MgY2NiAg (space group Cmmm) (+4.5% biaxial strain in the (100) plane) was studied in DFT-PBEsol, where its electronic density of states near the Fermi level (within about 0.2 eV) equals 0.831 states/eV per atom, its strain energy equals 28.24 meV per atom and its mean biaxial stress (tension positive) equals 4.110 GPa.